DFT results

Ag2CdSnSe3S in Cm was studied in r²SCAN+rVV10, where its hydrostatic bulk modulus equals 53.5 GPa. K₂CN₄O₅ in P2₁/c, #14 was studied in r2SCAN, where its energy above hull equals 390 meV/atom, its cohesive energy equals 4.25 eV/atom and its density equals 2.27 g/cm³. OsScBaO₆ in P312, #149 was studied in r2SCAN, where its electrons per atom (filled shells, Ba 5p) equals 5.9, its band centre from the Fermi level (filled shells, Ba 5p) equals -11.79 eV, its electrons per atom (filled shells, Sc 3d) equals 1.2, its band centre from the Fermi level (filled shells, Sc 3d) equals -4.11 eV, its electrons per atom (filled shells, Os 5d) equals 4.8 and its band centre from the Fermi level (filled shells, Os 5d) equals -6.55 eV. ordered Cs₁.₅K₀.₅NaAs in P3m1, #156 was studied in r²SCAN+rVV10, where its volume equals 37.4 Å³/atom. Within r²SCAN+U, FeMg₂SbO₆ in R3, #146 is found to have a bulk modulus of 179 GPa. Within r2SCAN, Ni₂CaSi in Pmmn, #59 is found to have a computed band gap of 0.00 eV. Within r2SCAN, ZrTa2Co9 in R-3m is found to have a mean Bader basin volume (Zr) of 13.4 Å³, a mean Bader basin volume (Ta) of 14.7 Å³ and a mean Bader basin volume (Co) of 12.2 Å³. U₃PbCs₃Se₈ in R-3m, #166 was studied in r²SCAN+rVV10, where its nearest neighbours (U–Se) equals 2.86 Å, its nearest neighbours (Pb–Se) equals 3.06 Å and its nearest neighbours (Cs–Se) equals 3.59 Å. Y₄Si₃ in I-43d, #220 was studied in r2SCAN (remark: metallic, and in good metals electrons carry most of the heat), where its bulk over shear modulus equals 1.54, its longitudinal sound speed equals 5.63 km/s, its transverse sound speed equals 3.32 km/s, its mean sound speed equals 3.68 km/s, its Debye temperature equals 378 K and its minimum lattice thermal conductivity equals 0.81 W/(m K). Within HSE06, BaSn2P2 in P42mc is found to have a computed band gap of 1.43 eV. Within r²SCAN+U+rVV10, Mn₃MgI₈ in R-3m, #166 is found to have a hole mass (in the ab plane) of 1.4 m_e. V(SO4)2 in P1 was studied in r²SCAN+U, where its formation energy equals -1.66 eV/atom.